trigonal Zn3SeTe2(11-20) surface (P3m1, No. 156), film 6.4 angstroms in thickness | PBEsol+D3 | surface energy per unit area: 0.5 J/m^2